Simulation summary

## silver ditungstate [P-1], point defect Vac_O×, under oxygen-rich conditions
DFT-HSE06 results
formation energy E_f: 3.67 eV

## SrP₂ [P2₁/c]
DFT-r2SCAN results
ΔEf: -0.95 eV per atom

## Ta2P4O15 [P21]
DFT-r2SCAN results
calculated band-gap energy: 4.66 eV

## pyroxene CaCoGe₂O₆, ion: Li, by: interstitial, directions: 1
a search for hops corrected in HSE06 (with a learned potential, which alone relaxed some or all structures) results
lowest barrier to long-range interstitial Li migration with the HSE06 hybrid functional: 0.692 eV